When a neutral Al vacancy (site 2 of 5) in InAl7N8 in Cm (32-atom cell, from the pure elements) is calculated with SevenNet-l3i5 (machine-learned potential), the defect formation energy is 8.84 eV.
We ran HSE06+D3(BJ) on a neutral I vacancy (next to 1 Cl and 1 I) in ICl in Cm (32-atom cell, I-rich) (remark: doubtful: it includes the strain energy of another functional's geometry) and found that its defect formation energy is 1.58 eV.
When a neutral Si self-interstitial in hexagonal Ba1 Pd6 Si4 in P6̄m2 (33-atom cell, from the pure elements) is calculated with DFT-HSE06 (remark: doubtful: it includes the strain energy of another functional's geometry), the defect formation energy is 1.78 eV.
When a neutral N interstitial in rhombohedral C4 Ta1 Ti7 in R3m (24-atom cell, from the pure elements) is calculated with r²SCAN+SOC (remark: doubtful: it includes the strain energy of another functional's geometry), the defect formation energy is -4.25 eV.
When a neutral Ti monovacancy (site 5 of 5) in trigonal C1 N5 Nb1 Ti5 in P3m1 (48-atom cell, from the pure elements) is calculated with GAM (remark: doubtful: it includes the strain energy of another functional's geometry), the defect formation energy is 2.08 eV.
We ran PET-OMat-S (machine-learned potential) on a neutral Sb self-interstitial in tetragonal Sb2 U1 in P4/nmm (24-atom cell, U-rich) (remark: doubtful: the cell, or its vacuum, may be too small for this result) and found that its defect formation energy is 1.86 eV.
When a neutral P monovacancy (next to 2 Ga and 2 In) in orthorhombic ordered In₀.₇₅Ga₀.₂₅P in I2₁2₁2₁ (32-atom cell, from the pure elements) is calculated with PET-OMat-S (machine-learned potential), the defect formation energy is 2.21 eV.
We ran DFT-HSE06 on a neutral Cu monovacancy (site 3 of 3) in orthorhombic Cu5 Mg1 Sc6 in Cmmm (36-atom cell, from the pure elements) (remark: doubtful: it includes the strain energy of another functional's geometry) and found that its defect formation energy is 1.16 eV.
We ran DFT (LDA) on a neutral As vacancy (site 3 of 4) in Al3PAs2 in Pm (48-atom cell, from the pure elements) (remark: doubtful: it includes the strain energy of another functional's geometry) and found that its defect formation energy is 4.32 eV.
When a neutral Cu monovacancy (next to 9 Cu and 3 Mo) in rhombohedral Cu5 Mo1 in R3̄c (36-atom cell, Cu-rich) is calculated with DFT-HSE06 (remark: doubtful: it includes the strain energy of another functional's geometry), the defect formation energy is 1.50 eV.
We ran DFT-PBEsol on a neutral Al monovacancy (site 2 of 4) in monoclinic Al7 Ti1 in C2/m (32-atom cell, Al-rich) and found that its defect formation energy is 0.81 eV.
When a neutral Hf vacancy in a sheet of HfSeHBr (36-atom cell, from the pure elements) is calculated with DFT-HSE06, the defect formation energy is 8.21 eV.
We ran MACE-MPA-0+D3(BJ) (machine-learned potential) on a neutral Li interstitial in trigonal S6 Se2 Sn3 Ti1 in P3m1 (36-atom cell, from the pure elements) and found that its defect formation energy is -2.15 eV.
We ran SevenNet-l3i5 (machine-learned potential) on a neutral In-on-Se antisite (3-fold site) in In5Se8 in I-4m2 (26-atom cell, Se-rich) (remark: doubtful: it relaxed to a cell whose proportions differ from the given one's by over 8%) and found that its defect formation energy is 0.97 eV.
When a neutral La monovacancy (12-fold site) in tetragonal In11 La3 Pd1 in P4/mmm (30-atom cell, from the pure elements) is calculated with PET-OMAD-S (machine-learned potential), the defect formation energy is 2.37 eV.
We ran WC on a neutral Ga monovacancy (site 3 of 3) in rhombohedral ordered Ga₀.₃₇₅Al₀.₆₂₅P in R3m (48-atom cell, from the pure elements) (remark: doubtful: it includes the strain energy of another functional's geometry) and found that its defect formation energy is 4.50 eV.
We ran WC on a neutral Na monovacancy (site 2 of 4) in triclinic Na4 O4 Ti1 in P1̄ (36-atom cell, from the pure elements) (remark: doubtful: it includes the strain energy of another functional's geometry) and found that its defect formation energy is 3.98 eV.
When a neutral Cr monovacancy in trigonal Cr3 N1 in P312 (24-atom cell, N-rich) is calculated with MS1 (remark: doubtful: it includes the strain energy of another functional's geometry), the defect formation energy is 1.19 eV.
We ran DFT-PBEsol on a neutral In monovacancy in monoclinic Al5 As6 In1 in C2 (48-atom cell, from the pure elements) (remark: doubtful) and found that its defect formation energy is 3.64 eV.
When a neutral Ta monovacancy (site 1 of 3) in trigonal C6 Nb1 Ta3 Ti2 in P3m1 (48-atom cell, from the pure elements) is calculated with DFT-PBEsol, the defect formation energy is 4.82 eV.
We ran DFT-r2SCAN on a neutral W monovacancy (next to 4 Ti and 4 W) in cubic Ta1 Ti1 W2 in F4̄3m (32-atom cell, from the pure elements) and found that its defect formation energy is 3.74 eV.
When a neutral Pt vacancy (next to 7 Mg, 1 Mn and 4 Pt) in Mg5MnPt6 in Immm (24-atom cell, from the pure elements) is calculated with rMS-RPBEl (remark: doubtful: it includes the strain energy of another functional's geometry), the defect formation energy is 1.98 eV.
We ran PBEsol+D3(BJ) on a neutral O monovacancy in orthorhombic Ba1 La1 N1 O1 in Pmc2₁ (32-atom cell, from the pure elements) (remark: doubtful: it includes the strain energy of another functional's geometry) and found that its defect formation energy is 6.13 eV.
We ran DFT-r2SCAN on a neutral Ge monovacancy (site 2 of 3) in monoclinic Ge2 Ir1 in C2/m (36-atom cell, Ge-rich) and found that its defect formation energy is 1.69 eV.
When a neutral As vacancy in Ba2GaAsO in P-1 (30-atom cell, from the pure elements) is calculated with DFT-PBEsol, the defect formation energy is 2.82 eV.
When a neutral H interstitial in tetragonal Ge3 Ir4 La2 Zn1 in P4̄m2 (30-atom cell, from the pure elements) is calculated with DFT-r2SCAN, the defect formation energy is 0.11 eV.
When a neutral Sr monovacancy in tetragonal Ba5 Sr4 in I4/mmm (27-atom cell, Ba-rich) is calculated with DFT-HSE06 (remark: doubtful: it includes the strain energy of another functional's geometry), the defect formation energy is 0.83 eV.
When a neutral Ni monovacancy in monoclinic Co2 Fe5 Ni1 in Pm (32-atom cell, from the pure elements) is calculated with PET-OMat-S (machine-learned potential), the defect formation energy is 1.84 eV.
We ran DFT-PBEsol on a neutral Ni-on-Ge antisite (next to 3 Ge, 2 Ni, 1 Pt and 3 Zr) in Zr2PtNiGe4 in Pm (32-atom cell, from the pure elements) and found that its defect formation energy is 0.73 eV.
When a neutral Y-on-Sc antisite in tetragonal Cu1 Sc1 Y1 in I4mm (27-atom cell, from the pure elements) is calculated with DFT-r2SCAN, the defect formation energy is 0.11 eV.
We ran MACE-MPA-0 (machine-learned potential) on a neutral La vacancy in LaRuSn in C2/m (36-atom cell, from the pure elements) and found that its defect formation energy is 3.72 eV.
We ran AM05 on a neutral C monovacancy (site 2 of 4) in monoclinic C2 Ge2 Si3 in Cm (42-atom cell, from the pure elements) (remark: doubtful: it includes the strain energy of another functional's geometry) and found that its defect formation energy is -0.79 eV.